DFT results

At the HSE06 level, LaZn₄Ga₂ (P2/m, monoclinic) shows a cell volume per atom of 18.5 A^3/atom. According to rVV10, a sheet of PtTeSe₄ (P1̄, triclinic) (N = 2 layers) has a cleavage energy of 0.47 J m⁻².